Compound	System	Functional	Remark	Total electron ionization cross section at 100 eV [Å²]	Total electron ionization cross section at 200 eV [Å²]	Total electron ionization cross section at 500 eV [Å²]	Total electron ionization cross section at 1000 eV [Å²]
gaseous PbO2	name: lead dioxide	binary-encounter-Bethe (BEB) theory on G0W0 levels//ωB97X-D3(BJ)	not checked against measurements; too low, as an outer core shell is left out	7.17	5.85	3.52	2.15
gaseous SnMe3(CF3)	name: trimethyl(trifluoromethyl)tin	binary-encounter-Bethe (BEB) theory on G0W0 levels//ωB97X-D3(BJ)	not checked against measurements	17.7	14.6	8.89	5.47
gaseous YCl2(OMe)	name: dichloro(methoxo)yttrium	binary-encounter-Bethe (BEB) theory on G0W0 levels//ωB97X-D3(BJ)	not checked against measurements	15.7	12.3	7.19	4.34
gaseous GaH2(OSiMe3)	name: dihydrido(trimethylsiloxo)gallium	binary-encounter-Bethe (BEB) theory on G0W0 levels//ωB97X-D3(BJ)	not checked against measurements	17.9	14.3	8.58	5.29